First-principles data

Calculations on an O atom (neighbours Zn at 1.95 Å (which has 5 O), In at 2.07 Å (5 O), In at 2.08 Å (6 O)) in amorphous InGaZnO₄ (melt-quench model no. 7, without defects, 1 eV smearing, energy calibration from the experimental ZnO peak position) with r²SCAN with half a core hole (remark: such values missed their lab check; a learned potential made the glass) yield a 5th peak energy in O K-XANES (of 5 peaks) of 546.8 eV.

Calculations on an O atom (neighbours Ga at 1.82 Å (which has 4 O), Ga at 1.83 Å (4 O), Zn at 2.11 Å (4 O)) in amorphous InGaZnO_x (In/Ga/Zn molar ratio 1/3/2) (melt-quench model no. 2, without defects, 1 eV smearing, energy calibration from the experimental ZnO peak position) with r²SCAN with half a core hole (remark: such values missed their lab check; a learned potential made the glass) yield a 5th peak energy in O K-XANES (of 5 peaks) of 545.8 eV.